DFT results

Compound, Space group, Case, Functional, Substitution energy [eV]
tetragonal ZnAl2GeN4, I-42m, "bismuth at the zinc position, site fraction 1/5", r²SCAN+D3(BJ), 6.36